First-principles data

When Sr(BF4)2 (Fm-3m) is calculated with r²SCAN+rVV10, the magnetization M is 0.00 Bohr magnetons per atom.
We ran r²SCAN on Heusler Cu2HfAl (Fm-3m) and found that its magnetization M is 0.00 Bohr magnetons per atom.
We ran r²SCAN+rVV10 on intermetallic KHgBi (No. 160) and found that its magnetization M is 0.00 Bohr magnetons per atom.
When the zirconium molybdenum carbide ZrMo2C (No. 139) is calculated with r²SCAN, the magnetization M is 0.00 Bohr magnetons per atom.
When the barium thorium aluminum phosphide BaThAlP3 (No. 63) is calculated with r²SCAN+rVV10, the magnetization M is 0.00 Bohr magnetons per atom.
We ran r²SCAN+U on the lithium chromium oxide Li2CrO3 (No. 36) and found that its magnetization M is 0.33 Bohr magnetons per atom.
When LiCaGe2 (Pnma) is calculated with r²SCAN, the magnetization M is 0.00 Bohr magnetons per atom.
We ran r²SCAN+rVV10 on beta-SrCN2 and found that its magnetization M is 0.00 Bohr magnetons per atom.
We ran r²SCAN on the lithium platinum oxide LiPtO2 (No. 12) and found that its magnetization M is 0.00 Bohr magnetons per atom.
We ran r²SCAN on the lithium zinc zirconium oxide Li2ZnZrO4 (No. 44) and found that its magnetization M is 0.00 Bohr magnetons per atom.
When LuBO3 (R3) is calculated with r²SCAN, the magnetization M is 0.00 Bohr magnetons per atom.
We ran r²SCAN on LuNiGa2 (Cmcm) and found that its magnetization M is 0.00 Bohr magnetons per atom.
We ran r²SCAN+rVV10 on the copper aluminum iodide CuAlI4 (No. 215) and found that its magnetization M is 0.00 Bohr magnetons per atom.
We ran r²SCAN on CaLa3P2Se2 (No. 166) and found that its magnetization M is 0.00 Bohr magnetons per atom.
When the calcium aluminum oxide CaAl2O4 (No. 173) is calculated with r²SCAN, the magnetization M is 0.00 Bohr magnetons per atom.
We ran r²SCAN+rVV10 on the rubidium magnesium telluride Rb2MgTe2 (No. 72) and found that its magnetization M is 0.00 Bohr magnetons per atom.